Calculated properties

r²SCAN+rVV10 gives HBr adsorbed on amorphous Al2O3 with 7.2 F per nm² (coverage 0.90 per nm², intact) (remark: not checked against measurements; one small patch, and a learned potential made the glass; the surface is metastable, as it has a lower form; a bond of the surface opens) an energy of adsorption, negative when adsorption is favorable of -0.64 eV.
RPBE//rev-vdW-DF2 predicts that HBr(ads) on Mo(110) (remark: the same calculation in rev-vdW-DF2 missed its lab check) has an Ead (negative = bound) of 0.05 eV.
r²SCAN+rVV10 predicts that HfF₄ adsorbed on an amorphous Si₃N₄ surface carrying 4.3 NH₂ and 4.3 NH groups per nm² (not dissociated, surface concentration 0.86E14 cm-2) (remark: not checked against measurements; one small patch, and a learned potential made the glass; the surface is metastable, as it has a lower form) has an energy of adsorption, negative when adsorption is favorable of -2.20 eV.
RPBE//rev-vdW-DF2 gives cyclic CH₂CH₂CH₂CH₂CH₂CH₂ adsorbed on Si-terminated Mo₅Si₃(110) (remark: the same calculation in rev-vdW-DF2 missed its lab check) an Ead (negative = bound) of 0.27 eV and a formation energy relative to CH₄(g) and H₂(g) of 4.98 eV.
rev-vdW-DF2//r²SCAN+rVV10 gives NH₃ on the fully Si–H terminated Si(111) surface (not dissociated, surface concentration 0.87E14 cm-2) (remark: not checked against measurements) an energy of adsorption, negative when adsorption is favorable of -0.12 eV.
RPBE-D3//r²SCAN+rVV10 gives atomic Cl adsorbed on hydroxylated MgO(111), with 13.1 bridging OH per nm² (at an adsorbate coverage of 1.09 per square nanometre) (remark: not checked against measurements; the gap nearly closes, so it's sensitive to the cell and method) an energy of adsorption, negative when adsorption is favorable of -1.59 eV and an E(adsorbate/surface) − E(surface) − ½E(Cl₂) of -0.29 eV.
RPBE-D3//r²SCAN+rVV10 gives MeCHO adsorbed on dried amorphous SiO2, with strained, exposed Si and 1.4 free OH per nm² (not dissociated, surface concentration 0.69E14 cm-2) (remark: the same calculation in r2SCAN+rVV10 missed its lab check; one small patch, and a learned potential made the glass; the surface is metastable, as it has a lower form; at best metastable, as a reacted form is lower in r2SCAN+rVV10) an energy of adsorption, negative when adsorption is favorable of -0.94 eV.
r²SCAN+rVV10//rev-vdW-DF2 gives HCl(ads) on Ir(111) (remark: the same calculation in rev-vdW-DF2 missed its lab check) an Ead (negative = bound) of -0.39 eV.